{"compound": "reaction 5 Zn(C2H5)2(g) + MoF5(g) → Mo(s) + 5 Zn(C2H5)F(g) + 5 C2H4(g) + 5/2 H2(g)", "method": "ωB97M(2) with measured sublimation enthalpies", "remark": "the same calculation in ωB97M-V missed its lab check", "change in enthalpy on reaction, ΔH, at 298 K [eV]": 1.10}
{"compound": "reaction Rh(acac)3(g) + 3/2 H2(g) → Rh(s) + 3 CH3CCH(g) + 3 CH2CO(g) + 3 H2O(g)", "system": "acac: acetylacetonate", "method": "ωB97M(2) with measured sublimation enthalpies", "remark": "the same calculation in ωB97M-V missed its lab check", "change in enthalpy on reaction, ΔH, at 298 K [eV]": 8.24}
{"compound": "reaction IrH(PF3)4(g) + 1/2 N2H4(g) → Ir(s) + 4 PF3(g) + NH3(g)", "method": "ωB97M(2) with measured sublimation enthalpies", "remark": "the same calculation in ωB97M-V missed its lab check", "change in enthalpy on reaction, ΔH, at 298 K [eV]": 2.10}
{"compound": "reaction Ru(Me-amd)2(CO)2(g) + 2 H2(g) → Ru(s) + 2 CH3CHNCH3(g) + C2H2(g) + 2 CO(g) + 2 NH3(g)", "system": "Me-amd: N,N'-dimethylacetamidinate", "method": "ωB97M(2) with measured sublimation enthalpies", "remark": "the same calculation in ωB97M-V missed its lab check", "change in enthalpy on reaction, ΔH, at 298 K [eV]": 2.94}